According to G0W0 from r2SCAN, Ti5Si3 [P63/mcm] has a G0W0 quasiparticle lifetime of electrons 2 eV above the Fermi level of 4.0 fs, a G0W0 electron inelastic mean free path at 2 eV of 0.7 nm, a G0W0 electron inelastic mean free path at 5 eV of 0.3 nm, a τh at 2 eV (G₀W₀) of 5.0 fs and a G0W0 hole inelastic mean free path at 2 eV of 1.0 nm.